Calculated properties

## trigonal RbLiCl$_{2}$ in P3$_{1}$21
r²SCAN results
modulus of elasticity in shear: 7 GPa
Young modulus: 18 GPa

## B$_3$CsF$_{12}$Mg in R$\bar{3}$
r²SCAN results
modulus of elasticity in shear: 7 GPa
Young modulus: 19 GPa

## Ca$_5$N$_4$Pm$_7$Sn$_2$Tl$_2$ in P2/m
r²SCAN results
modulus of elasticity in shear: 54.8 GPa
Young modulus: 131 GPa

## Ba2CoN in I4/mcm
GGA-PBEsol results
modulus of elasticity in shear: 24 GPa
Young modulus: 62 GPa

## copper aluminate in I4$_1$/amd
r²SCAN+U results
modulus of elasticity in shear: 94 GPa
Young modulus: 245 GPa

## CoPd$_5$S$_2$Zn in I$\bar{4}$m2
GGA-PBEsol results
modulus of elasticity in shear: 46 GPa
Young modulus: 127 GPa

## Cr$_5$Po$_2$Te$_6$ in P$\bar{3}$m1
r²SCAN results
modulus of elasticity in shear: 22 GPa
Young modulus: 57 GPa

## Cu$_6$O$_8$Pb in Fm$\bar{3}$m
r²SCAN+U+rVV10 results
modulus of elasticity in shear: 43 GPa
Young modulus: 116 GPa

## CFe$_2$GaTh in Cmcm
r²SCAN results
modulus of elasticity in shear: 70 GPa
Young modulus: 180 GPa

## As$_2$Au$_2$CaSr in Pnnm
r²SCAN results
modulus of elasticity in shear: 34 GPa
Young modulus: 86 GPa

## AlN$_{15}$V$_{14}$ in R$\bar{3}$m
r²SCAN results
modulus of elasticity in shear: 272.7 GPa
Young modulus: 649 GPa

## Al$_2$CaIr in Cmcm
r²SCAN results
modulus of elasticity in shear: 43 GPa
Young modulus: 106 GPa

## SiTi$_3$ in P4$_2$/n
r²SCAN results
modulus of elasticity in shear: 71 GPa
Young modulus: 182 GPa

## InRh$_2$V in Fm$\bar{3}$m
r²SCAN results
modulus of elasticity in shear: 70 GPa
Young modulus: 186 GPa

## BCoH$_4$Pd$_{14}$Tl$_5$ in P4/m
r²SCAN results
modulus of elasticity in shear: 41 GPa
Young modulus: 113 GPa

## GeNi$_2$Si in P2$_1$/m
r²SCAN results
modulus of elasticity in shear: 80 GPa
Young modulus: 206 GPa

## Ru2VSb in Fm-3m
r²SCAN results
modulus of elasticity in shear: 117 GPa
Young modulus: 297 GPa

## CoMnRhSb in F$\bar{4}$3m
r²SCAN results
modulus of elasticity in shear: 71 GPa
Young modulus: 187 GPa

## Sc2Mn3Si in C2
r²SCAN results
modulus of elasticity in shear: 66 GPa
Young modulus: 153 GPa

## C$_5$Mn$_2$SiTi$_4$ in P6$_3$/mmc
r²SCAN results
modulus of elasticity in shear: 139 GPa
Young modulus: 346 GPa

## CuO$_3$Ru in Im$\bar{3}$
r²SCAN+U results
modulus of elasticity in shear: 95 GPa
Young modulus: 251 GPa

## MgS$_4$Zn$_3$ in C2
r²SCAN results
modulus of elasticity in shear: 39 GPa
Young modulus: 101 GPa

## Ge$_4$Sr in P2$_1$/m
r²SCAN+rVV10 results
modulus of elasticity in shear: 30 GPa
Young modulus: 75 GPa

## Ag$_6$LiNi$_4$O$_{12}$ in P2/m
r²SCAN results
modulus of elasticity in shear: 38 GPa
Young modulus: 104 GPa